First-principles data

compound, space group, system, method, remark, energy of substitution [eV]
Cs2TeO3, P3, "Sb substituting for Te, 1 in 6", PET-OMat-S (machine-learned potential), -, 0.66
α-SnO, "P4/nmm, tetragonal", "iron substitutional on tin, 1 of 16 replaced", vdW-DF-cx, doubtful: it includes the strain energy of another functional's geometry, 1.42
CoTiSi, "P-62m, hexagonal", "magnesium substitutional on cobalt, 1 of 9 replaced", mBEEF, doubtful: it includes the strain energy of another functional's geometry, 1.75
Al2CuNiPt2Ti2, "P-4m2, tetragonal", "silver substitutional on nickel, 1 of 4 replaced", DFT-HSE06, -, 1.04
In5PdSc, "P4/mmm, tetragonal", "zirconium substitutional on scandium, 1 of 4 replaced", DFT-r2SCAN, -, 0.54
Ti3CAsN, P-3m1, "P substituting for N, 1 in 8", DFT-r2SCAN, -, 2.70
Al3Ru2, "I4/mmm, tetragonal", "platinum substitutional on aluminum (next to 6 Al and 8 Ru), 1 of 15 replaced", DFT-r2SCAN, -, 1.66
Sc4CSb2, "I4/mmm, tetragonal", "bismuth substitutional on antimony, 1 of 10 replaced", PET-OMAD-S (machine-learned potential), -, 0.50
VTi, "P4/nmm, tetragonal", "hafnium substitutional on titanium, 1 of 16 replaced", PET-OMAD-S (machine-learned potential), -, 0.17
CuBC4N4, "P-43m, cubic", "zinc substitutional on nitrogen, 1 of 16 replaced", r2SCAN+D3(BJ)-ATM, -, 5.32
LiNbO3-type ZnSnO3, R3c, "Ta substituting for Zn, 1 in 8", DFT-r2SCAN, -, 0.09
IrBaF6, "R-3m, rhombohedral", "potassium substitutional on barium, 1 of 8 replaced", DFT-r2SCAN, "doubtful: the run may have ended in a false, metastable or unconverged electronic or spin state", 3.88
MoTiC, "R3m, rhombohedral", "sulfur substitutional on carbon (site 2 of 2), 1 of 8 replaced", MS-PBEl, doubtful: it includes the strain energy of another functional's geometry, 0.89
rutile GeO2, -, "tin substitutional on germanium, 1 of 16 replaced", DFT-PBEsol, -, 0.56
Sn3Pd12Ca, "P4/mmm, tetragonal", "gallium substitutional on tin (site 2 of 2), 1 of 6 replaced", DFT (LDA), doubtful: it includes the strain energy of another functional's geometry, 0.39
RuMoV6, "P4/mmm, tetragonal", "tantalum substitutional on vanadium (site 1 of 3), 1 of 24 replaced", DFT-HSE06, -, 0.48
CuAg2PSe4, "I-4, tetragonal", "germanium substitutional on phosphorus, 1 of 5 replaced", DFT-r2SCAN, -, -0.49
Sc4Ru3In, P4/mmm, "Zr substituting for Sc, 1 in 16", DFT-HSE06, -, -0.14
VTi2CN2, "I4mm, tetragonal", "oxygen substitutional on carbon, 1 of 5 replaced", DFT-PBEsol, -, -3.58
SnSr2O2S2, "C2/m, monoclinic", "bromine substitutional on sulfur, 1 of 8 replaced", DFT-r2SCAN, -, 0.92
scheelite-type WBaO4, -, "bismuth substitutional on barium, 1 of 4 replaced", DFT-r2SCAN, -, 7.19
VBa2O4, "P21/c, monoclinic", "chlorine substitutional on oxygen (site 3 of 4), 1 of 16 replaced", r2SCAN+rVV10, doubtful: it includes the strain energy of another functional's geometry, 2.58
AlRh2Mn, "Fm-3m, cubic", "cobalt substitutional on manganese, 1 of 8 replaced", DFT-PBEsol, -, 0.82
GaV3O8, "P1, triclinic", "selenium substitutional on oxygen (site 6 of 8), 1 of 24 replaced", DFT-r2SCAN, doubtful, 4.82
GaTi4GeN2, "P-6m2, hexagonal", "zinc substitutional on gallium, 1 of 4 replaced", DFT (LDA), doubtful: it includes the strain energy of another functional's geometry, 0.71
Zn3Au4Ti, "P4/mmm, tetragonal", "cadmium substitutional on gold, 1 of 16 replaced", optB88-vdW, doubtful: it includes the strain energy of another functional's geometry, 0.52
orthorhombic MgSiN2, Pna21, "Ge substituting for N (site 2 of 2), 1 in 16", optB88-vdW, doubtful: it includes the strain energy of another functional's geometry, 7.03
AuAgCs2Te2, "P-6m2, hexagonal", "strontium substitutional on cesium, 1 of 8 replaced", MACE-MPA-0 (machine-learned potential), -, -0.37
KN2O2SF5, P21/m, "P substituting for S, 1 in 4", PET-OMat-S+D3(BJ) (machine-learned potential), -, -4.42
InSiTe3, "P-31m, trigonal", "copper substitutional on indium, 1 of 6 replaced", rVV10, -, 1.45
SrTiP2O8, C2/c, "Ge substituting for P, 1 in 8", DFT-PBEsol, -, 5.15
TiHf2Se4Te2, "C2/m, monoclinic", "lanthanum substitutional on hafnium, 1 of 6 replaced", DFT-r2SCAN, doubtful: it includes the strain energy of another functional's geometry, -0.07